DFT results

Task: estimate the rev-vdW-DF2 result for the (11-20) surface of HfZrSbAs in P-3m1 (3.9 Å film).
Answer: work function 4.74 eV

Q: What does r2SCAN+D3(BJ) give for a CsKS(100) slab in P4/nmm (15.1 Å film)?
A: The ionisation energy is 3.04 eV.

Q: What does LDA give for a K₂NaZnF₆(110) slab in Fm-3m (5.9 Å film)?
A: The DOS near EF (about ±0.2 eV) is 0.610 states/eV per atom.

Q: What does PET-OMat-S+D3(BJ) (machine-learned potential) give for Ga₄Se₃S in Cm?
A: The energy of mixing ΔE_mix (reference states: GaSe and GaS, both in space group P63/mmc) is 5.485 meV/atom.

Task: estimate the PBEsol result for a Mg₃Zr₄(101) slab in I4/mmm (9.1 Å film).
Answer: γ_surf 1.56 J m⁻²

Q: What does r2SCAN give for B substituting for N (next to 3 Ta and 3 V) in Ta₂NbVN₄ in P-6m2 (1 in 16) (remark: doubtful: the moment doesn't fit the electron count, so bands are partly filled on this k-mesh)?
A: The M_tot per cell is 0.592 μ_B and the largest local spin magnetic moment μ_spin is 0.107 μ_B.

Q: What does PBEsol give for Fe₄Co in Fmmm?
A: The electron spin polarization in an energy window around EF is 10.52 % and the largest local spin magnetic moment μ_spin is 2.424 μ_B.

Task: estimate the PBEsol result for rubidium manganese tribromide in P6₃/mmc (remark: not the ground state).
Answer: theoretical band gap 0.76 eV

Task: estimate the WC result for Sc2LiAl2 in P4/mbm (remark: doubtful: it includes the strain energy of another functional's geometry).
Answer: E_form -0.24 eV atom⁻¹

Q: What does HSE06 give for a Tl₂Cu₂HfS₄(010) slab in C2/m (3.7 Å film)?
A: The ionisation energy is 5.77 eV.

Q: What does PET-OMat-S (machine-learned potential) give for TaMoCo₅Pt in P1?
A: The E_form is -0.21 eV atom⁻¹.

Task: estimate the optPBE-vdW result for a neutral native Ca interstitial in CaAg₈Zn₄ in C2/m (26-atom cell).
Answer: DOS near EF (about ±0.4 eV) 0.330 states/eV per atom

Q: What does HSE06 give for Cd₃Zn₃Se₅Te in P3m1?
A: The theoretical widest gap in the density of states around EF is 1.383 eV and the theoretical electronic gap between occupied and empty levels is 1.383 eV.

Task: estimate the HSE06 result for a Na₃Sr₃Sb₂Bi(10-10) slab in P-62m (7.1 Å film).
Answer: CBM depth below vacuum 2.55 eV

Q: What does HSE06 give for an orthorhombic lanthanum yttriate(001) slab (5.8 Å film)?
A: The nearest-neighbor distance averaged over all atoms is 2.214 angstrom, the slab thickness between the outermost nuclei is 4.448 angstrom and the shortest interatomic distance d_min is 2.155 angstrom.

Q: What does r2SCAN give for Sc₆IrO₁₂ in R-3?
A: The elastic stiffness constant C33 is 307.3 GPa, the elastic stiffness constant C44 is 95.91 GPa, the largest local spin magnetic moment μ_spin is 1.368 μ_B, the Poisson's ratio (Voigt–Reuss–Hill average) is 0.311, the vL (polycrystal) is 7.442 km/s and the transverse wave speed cT in a polycrystalline solid is 3.896 km/s.